{"compound": "In-Ga-Zn oxide (amorphous, 1:3:6 metal atomic ratio)", "system": "O vacancy holding two H (charge +1; as two H on metals; the missing O was bonded to 4 Zn; nearest metals Zn at 1.8 Å, Zn at 2.1 Å, Zn at 2.5 Å, Zn at 2.8 Å and Ga at 3.4 Å)", "method": "DFT-r2SCAN", "remark": "not checked against measurements; a learned potential made the glass; the structure isn't a minimum in HSE06; this form is never the stable one in HSE06", "standard deviation σ of the entire In, Ga and H hyperfine pattern in ESR [mT]": 11.8, "standard deviation of the full EPR spectrum due to In, Ga and H hyperfine splittings excluding the largest-contributing nucleus [mT]": 7.6, "participation ratio P of the spin distribution (~150-atom cell, whole cell = 1)": 0.062}
{"compound": "β-Si3N4(0001) with 6.0 NH2 and 6.0 NH per nm²", "system": "surface N atom (bonded to 2 H and Si, and to Hf of the adsorbate; 0.1 Å above the adsorbate-free surface's top heavy atom) beside the adsorbed product of the step N-Hf(NH2)2(NEtMe)* + NH3 → N-Hf(NH2)3* + HNEtMe (earlier: Hf(NEtMe)4 binds at N-H and loses NEtMe as HNEtMe, then NH3 replaces the grafted group's NEtMe with NH2, releasing HNEtMe (twice)), coverage 0.67 per nm²", "method": "HSE06 ΔSCF on r2SCAN+rVV10 geometries", "remark": "its lab check passed, but had no case like this; the product may have lower forms", "N 1s core-level binding energy (CLBE, from the surface's pre-adsorption vacuum level, aligned to one measured peak) [eV]": 402.75, "XPS chemical shift of N 1s from the substrate component [eV]": 2.31}
{"compound": "reaction Ir(EtCp)(cod)(g) + 81/2 O3(g) → Ir(s) + 15 CO2(g) + 81/2 O2(g) + 21/2 H2O(g)", "system": "cod: 1,5-cyclooctadiene", "method": "RPBE//rev-vdW-DF2", "remark": "this method missed its lab check, putting depositions too far uphill", "reaction energy from total electronic energies [eV]": -142.95, "reaction free energy at 200 °C with each gas at 1 bar [eV]": -159.55, "reaction free energy at 300 °C with each gas at 1 bar [eV]": -163.14, "reaction free energy at 400 °C with each gas at 1 bar [eV]": -166.65}
{"compound": "polar orthorhombic ZrO2 with both Si substitution (3.12% of cation sites) and uncompensated O-site vacancies (1.56% of O sites)", "system": "fully relaxed Zr31SiO63 supercell, one special quasi-random structure", "method": "DFT-r2SCAN", "remark": "not checked against measurements", "unit-cell parameter a [Å]": 5.286, "b-axis length [Å]": 5.058, "lattice parameter c [Å]": 5.068}
{"compound": "TiN(111) + 1 ML O (next-layer N sites) + 1/3 ML H (on O)", "system": "tricarbonyl(trimethylenemethane)ruthenium adsorbed on a full inhibitor layer of trimethoxy(propyl)silane (bound by Si(nPr)(OMe)3 + H* → SiC5H13O2* + CH4O; 1.8 per nm²), less one molecule per cell,, surface cell area 1.62 nm², p = 10 Pa", "method": "transition-state theory on optB88-vdW//r2SCAN+rVV10", "remark": "not checked against measurements; with estimated vibrations", "log10 θeq of the intact molecule at 250 °C, neglecting reactions": -4.9}
{"compound": "In-Ga-Zn oxide (amorphous, 1:3:2 metal atomic ratio)", "system": "Zn atom (neighbours O at 1.88, 1.92 and 2.03 Å; nearest metal Ga at 2.85 Å; 2.11 Å from the defect) at an O vacancy (charge +1; the missing O was bonded to 2 In and 2 Zn; nearest metals In at 2.0 Å, Zn at 2.1 Å, Zn at 2.3 Å, In at 2.8 Å and Zn at 3.2 Å)", "method": "LAK on r2SCAN geometries", "remark": "a learned potential made the glass; this form is never the stable one in HSE06", "local s spin magnetization inside the PAW sphere [electrons]": 0.009, "atomic p spin population (PAW sphere) [electrons]": 0.016, "nd↑ − nd↓ in the atom's PAW sphere [electrons]": 0.012}
{"compound": "electron-impact fragmentation of CBr2I gas into the cation CBrI⁺ and the atomic anion Br⁻", "method": "B2GP-PLYP-D3(BJ)//ωB97X-D3(BJ)", "remark": "not checked against measurements", "thermochemical threshold Eth(0 K) [eV]": 7.52}
{"compound": "a-Al2O3 with an OH site density of 7.2 sites/nm²", "system": "inhibitor layer of chlorotrimethylsilane (bound by SiMe3Cl + H* → SiC3H9* + HCl), supercell area of 1.11 nm²", "method": "HSE06-D3(BJ)//r2SCAN+rVV10", "remark": "r2SCAN+rVV10 missed its lab check on layers' densities and losses; one patch of a glass that a learned potential made; the slab has a lower form", "reaction energy per molecule for raising the grafting density from 0 to 0.9 nm⁻² [eV]": -0.46, "reaction energy per molecule for raising the grafting density from 0.9 to 1.8 nm⁻² [eV]": -0.47, "reaction energy per molecule for raising the grafting density from 1.8 to 2.7 nm⁻² [eV]": -0.38, "reaction energy per molecule for raising the grafting density from 2.7 to 3.6 nm⁻² [eV]": 0.39}
{"compound": "a free-standing (-111) film of 5 cation layers cut from monoclinic (P21/c) ZrO2", "system": "with 5 H2O taken up on each face per 44 Å² cell", "method": "r2SCAN+rVV10", "remark": "not checked against measurements; some molecules are loosely bound and turn easily; sensitive to the arrangement of H", "absolute vacuum-level difference between the two surfaces [eV]": 0.00, "Δ(E_vac − E_VBM) relative to the bare film (bulk VBM, mean of the two faces) [eV]": -1.40}
{"compound": "the aqueous reaction NH2OH + SiH(SiH3)3 → Si(ONH2)(SiH3)3 + H2", "system": "undissociated molecules at 1 mol/L in pure water, no explicit solvent", "method": "LC-ωPBE-D3(BJ)/SMD//B3LYP-D4", "remark": "checked against only a few measurements", "ΔG_rxn at 25 °C [kJ/mol]": -25.0}
{"compound": "α-cristobalite SiO2(101) with 4.9 single silanols per nm²", "system": "O atom (in Cl3GaHHfO2; bonded to Ga and Hf) of the adsorbed product of the step Ga-O-H* + HfCl4 → Ga-O-HfCl3* + HCl (earlier: GaMe3 binds at O-H and loses Me as CH4, then H2O replaces the grafted group's Me with OH, releasing CH4 (twice)), coverage 0.61 per nm²", "method": "PBEsol ΔSCF on r2SCAN+rVV10 geometries", "remark": "not checked against measurements; the product may have lower forms", "O 1s XPS peak shift in binding energy, referenced to O with 2 bonded H neighbours in H2O vapour [eV]": -3.28}
{"compound": "gas-phase dissociative ionization e⁻ + GaMe2(OAc) → GaMe(OAc) + CH3⁺ + 2 e⁻", "method": "r2SCAN-D4//ωB97X-D3(BJ)", "remark": "not checked against measurements", "thermochemical threshold Eth(0 K) [eV]": 13.22}
{"compound": "Al(CH3)2_ads + RhCl(CO)2_ads → Al(CH3)2Cl_ads + Rh(CO)2_ads over Rh(111)", "method": "harmonic transition-state theory on optB88-vdW//rev-vdW-DF2", "remark": "the same calculation in rev-vdW-DF2 missed its lab check on barriers", "log10 of the forward rate constant in site⁻¹ s⁻¹ at 200 °C and unit coverages": 9.7, "log10 of the forward rate constant in site⁻¹ s⁻¹ at 300 °C and unit coverages": 10.3, "log10 of the forward rate constant in site⁻¹ s⁻¹ at 400 °C and unit coverages": 10.6, "log10(k_rev/s⁻¹) at 300 °C, per site at unit coverages": 12.0}
{"compound": "N on O's site in amorphous In-Zn oxide (In:Zn = 2:1)", "system": "at an O site originally bonded to Zn at 1.90 Å, In at 2.05 Å, In at 2.08 Å", "method": "DFT-HSE06", "remark": "a learned potential made the glass; not checked against measurements, and a related check on crystals missed; one site in one model; includes a lasting rearrangement of the glass", "ε(+/-) − Ev [eV]": 1.57}
{"compound": "In3 Pd5", "space_group": "Pbam", "system": "DFT-r2SCAN optimised structure, c0 < a0 < b0", "method": "DFT-r2SCAN", "Sharvin conductance per unit area through the (111) plane [×10¹⁵ S/m²]": 0.490}
{"compound": "a-TiO2 with an OH site density of 4.1 sites/nm²", "system": "MoCl5 adsorbed on a full inhibitor layer of aniline (bound by aniline + OH* → C6H6N* + H2O; 2.7 per nm²), less one molecule per cell,, supercell area of 1.46 nm²", "method": "r2SCAN+rVV10", "remark": "not checked against measurements; one patch of a glass that a learned potential made", "molecular E_ads, negative for exothermic adsorption [eV]": -1.81}
{"compound": "a-InGaZnO4", "system": "Zn atom (bonded to 4 O; to 5 O without the defect; 2.38 Å from the defect) at an O vacancy (charge 0; the missing O was bonded to 1 In, 1 Ga and 2 Zn; nearest metals In at 1.7 Å, Ga at 1.7 Å, Zn at 2.4 Å, Zn at 2.8 Å and In at 3.6 Å)", "method": "HSE06 on r2SCAN geometries", "remark": "such values missed their lab check; a learned potential made the glass", "zinc-67 quadrupolar coupling C_Q [MHz]": 25.3}
{"compound": "In-Ga-Zn oxide (amorphous, 2:1:1 metal atomic ratio)", "system": "In atom (bonded to 5 O; to 6 O without the defect; 2.59 Å from the defect) at interstitial H (charge -1; as a hydroxyl; nearest metals In at 2.5 Å, Zn at 2.6 Å, Ga at 2.6 Å, In at 2.6 Å and In at 3.0 Å)", "method": "LAK on r2SCAN geometries", "remark": "such values missed their lab check, which had only other elements; a learned potential made the glass; it may ionize in a larger cell; metals trap two of the electrons, and in HSE06 such forms are almost never as stable as charge +1; includes a lasting rearrangement of the glass", "¹¹⁵In nuclear quadrupole coupling constant (C_Q) [MHz]": -160}
{"compound": "reaction ring-C6* → chain-C6* on Si-terminated C54-TiSi2(111)", "system": "chain-C6: a chain of bare carbon atoms, ring-C6: a ring of bare carbon atoms", "method": "optB88-vdW//rev-vdW-DF2", "remark": "not checked against measurements; the surface itself rearranges", "reaction energy E_rxn, non-interacting separate adsorbates [eV]": -0.80}
{"compound": "the gas-phase ion-pair formation e⁻ + BMe(NEtMe) → BMe⁺ + NEtMe⁻ + e⁻", "method": "B2GP-PLYP-D3(BJ)//ωB97X-D3(BJ)", "remark": "not checked against measurements", "thermochemical threshold Eth(0 K) [eV]": 12.23}
{"compound": "Al0.5Ga0.5As (110) surface, otherwise clean", "system": "reaction H* + H* → H2(g) (recombinative desorption) at two bonded surface atoms (Ga-H and As-H), surface supercell of 1.36 nm²", "method": "r2SCAN+rVV10", "remark": "one random arrangement of the alloy", "zero-point energy correction to the activation energy [eV]": -0.08, "difference in zero-point energy between the separated products and the reactant state (products minus reactant) [eV]": -0.12}
{"compound": "unsupported 8-cation-layer (111) slab cleaved from ferroelectric o-HfO2 (Pca21)", "system": "c as polar axis, positive polar surface functionalized with OH⁻ and negative one with H⁺, areal density 1 per 45 Å² each", "method": "r2SCAN+rVV10", "remark": "not checked against measurements", "cation layer 7 effective coordination number (layers numbered from the +P face)": 6.8, "cation layer 8 effective coordination number (layers numbered from the +P face)": 5.9}
{"compound": "pair of neutral Te and Bi atoms in vacuum", "system": "lowest electronic state identified", "method": "scalar-relativistic r2SCAN", "HOMO level at 0.4 Å separation [eV]": -4.65, "HOMO level at 0.45 Å separation [eV]": -4.82, "HOMO level at 0.5 Å separation [eV]": -4.50, "HOMO level at 0.6 Å separation [eV]": -4.65, "HOMO level at 0.7 Å separation [eV]": -1.81, "HOMO level at 0.8 Å separation [eV]": -2.71}
{"compound": "amorphous SiO2 capacitor with TiN(001) electrodes and 1.7 excess O atoms per nm²", "system": "Si atom (bonded to 4 O at 1.61 to 1.65 Å; 3.6 Å into the amorphous SiO2 from the electrode's outer plane) in a stack", "method": "PBEsol ΔSCF on r2SCAN geometries", "remark": "atoms' shifts narrowly missed their lab check; one small model of the interface; the shift's zero is unsure by a few tenths of an eV; the frozen core made Si's shifts 12% too large in test molecules", "ΔBE(Si 2p) vs. the mean in amorphous SiO2 at 3–5.5 Å from the metal [eV]": -0.45, "Si 2p binding energy shift due to initial-state effects, relative to the mean over Si atoms in the amorphous SiO2 lying 3 to 5.5 Å from the metal [eV]": -0.24, "final-state term of ΔEB(Si 2p) relative to the mean line 3–5.5 Å from the metal in a-SiO2 [eV]": -0.21}